## MnFe2Pd4Ni5 (space group P4/mmm), Pt_{Ni} (next to 4 Mn and 8 Ni), 20% Pt-doped
PBEsol+DMFT results
largest screened d-shell local moment in the paramagnetic phase: 3.720 μB
max. instantaneous d moment: 3.857 μB